Calculated properties

Task: estimate the DFT-r2SCAN result for lanthanum palladium germanide (La11Pd4Ge6) (space group No. 12).
Answer: electrons per atom (filled shells, La 5d) 2.0, band centre from the Fermi level (filled shells, La 5d) -1.78 eV, electrons per atom (filled shells, La 4f) 0.2, band centre from the Fermi level (filled shells, La 4f) -1.49 eV, electrons per atom (filled shells, Pd 4d) 9.2 and band centre from the Fermi level (filled shells, Pd 4d) -3.46 eV

Q: What does r2SCAN+rVV10 give for CsMgI3 (space group P63/mmc)?
A: The mean electron effective mass is 0.54 electron masses.

Q: What does DFT-r2SCAN give for RuPdPt6 intermetallic (space group No. 123)?
A: The states at the Fermi level per eV per atom of its element (Ru 4d) is 1.44, the states at the Fermi level per eV per atom of its element (Pd 4d) is 1.16 and the states at the Fermi level per eV per atom of its element (Pt 5d) is 1.35.

Q: What does DFT-r2SCAN give for LaSc2Ir9 intermetallic (space group No. 166)?
A: The plasma frequency is 3.21 eV, the rms Fermi velocity is 2.48 ×10⁵ m/s, the resistivity times mean free path is 12.8 ×10⁻¹⁶ Ω m², the lowest plasma frequency is 3.12 eV, the highest plasma frequency is 3.38 eV and the resistivity times mean free path along best axis is 12.1 ×10⁻¹⁶ Ω m².